CeBiO₂Cl₂ (space group P4mm) by r²SCAN+U -> electron occupation of the 5d subshell per cerium atom 1.2, mean energy of the filled cerium 5d states measured from the valence band edge -4.64 eV, electron occupation of the 4f subshell per cerium atom 1.2, mean energy of the filled cerium 4f states measured from the valence band edge -0.36 eV, electron occupation of the 6s subshell per bismuth atom 1.8, mean energy of the filled bismuth 6s states measured from the valence band edge -10.14 eV
Ca₂NiCu₃ (space group P6₃/mmc) by r2SCAN -> electron occupation of the 3d subshell per nickel atom 9.1, centroid of the occupied Ni 3d PDOS (EF = 0) -1.37 eV, electron occupation of the 3d subshell per copper atom 9.8, centroid of the occupied Cu 3d PDOS (EF = 0) -3.14 eV
AgZnPdF₆ (space group C2/c) by r2SCAN -> electron occupation of the 2p subshell per fluorine atom 5.6, mean energy of the filled fluorine 2p states measured from the valence band edge -4.62 eV
Ba₃GeO₅ (space group R3m) by r2SCAN -> electron occupation of the 5p subshell per barium atom 5.9, mean energy of the filled barium 5p states measured from the valence band edge -11.14 eV, electron occupation of the 4s subshell per germanium atom 0.5, mean energy of the filled germanium 4s states measured from the valence band edge -6.57 eV, electron occupation of the 4p subshell per germanium atom 1.0, mean energy of the filled germanium 4p states measured from the valence band edge -3.83 eV